DFT results

Task: estimate the LDA result for Pt2NiAl3 (P4/mmm).
Answer: density of states within about 0.4 eV of the Fermi energy 0.368 states/eV per atom

Q: What does PBEsol give for Cd substituting for Ag (site 1 of 2) in PtAu5Ag4 (P4/mmm) (1 in 16)?
A: The density of states within about 0.4 eV of the Fermi energy is 0.363 states/eV per atom.

Q: What does rVV10 give for TiSn3S4Se4 (Pm)?
A: The density of states within about 0.4 eV of the Fermi energy is 0.305 states/eV per atom.

Q: What does HSE06 give for Zn substituting for Ag in La4Pt3Ag (Pmm2) (1 in 4)?
A: The density of states within about 0.4 eV of the Fermi energy is 0.650 states/eV per atom.

Q: What does PBEsol give for the point defect Cd_Ti (15-fold site) in hexagonal pentatitanium trisilicide (1 in 20)?
A: The density of states within about 0.4 eV of the Fermi energy is 0.697 states/eV per atom.

Task: estimate the HSE06 result for a neutral La vacancy in LaScNi4 (F-43m) (24-atom cell).
Answer: density of states within about 0.4 eV of the Fermi energy 0.566 states/eV per atom

Q: What does SCAN+rVV10 give for trigonal Hf1 S2 Sn1 Te2 (P3m1, #156)?
A: The density of states within about 0.4 eV of the Fermi energy is 0.275 states/eV per atom.

Task: estimate the r²SCAN+rVV10 result for the point defect Pt_Ir (site 1 of 3) in monoclinic Ir5 Mg1 Sc6 (C2/m, #12) (1 in 10).
Answer: density of states within about 0.4 eV of the Fermi energy 0.326 states/eV per atom

Task: estimate the rVV10 result for the point defect V_Ta^{0} (site 1 of 2) in monoclinic S3 Se5 Ta2 W2 (Pm, #6) (24-atom cell).
Answer: density of states within about 0.4 eV of the Fermi energy 0.266 states/eV per atom

Q: What does HSE06 give for the point defect Zn_Mg (site 3 of 5) in hexagonal Mg15 Sc1 (P-6m2, #187) (1 in 45)?
A: The density of states within about 0.4 eV of the Fermi energy is 0.402 states/eV per atom.

Task: estimate the PBEsol result for the point defect Ge_Si in cubic Hf3 Si1 (Pm-3n, #223) (12.5% Ge).
Answer: density of states within about 0.4 eV of the Fermi energy 1.066 states/eV per atom

Q: What does r2SCAN give for tetragonal Al4 Ga1 Ir1 (I41/amd, #141)?
A: The density of states within about 0.4 eV of the Fermi energy is 0.315 states/eV per atom.

Task: estimate the r²SCAN+SOC result for orthorhombic Bi1 Nb1 Zr1 (Fmmm, #69).
Answer: density of states within about 0.4 eV of the Fermi energy 0.545 states/eV per atom

Q: What does LDA give for the point defect Bi_Ge in trigonal Ge3 Ti5 (P-31m, #162) (1 in 18)?
A: The density of states within about 0.4 eV of the Fermi energy is 0.802 states/eV per atom.

Task: estimate the HISS result for trigonal C3 Si5 (P3m1, #156).
Answer: density of states within about 0.4 eV of the Fermi energy 0.145 states/eV per atom

Q: What does HSE06 give for V2Mo13 (P-1)?
A: The density of states within about 0.4 eV of the Fermi energy is 0.414 states/eV per atom.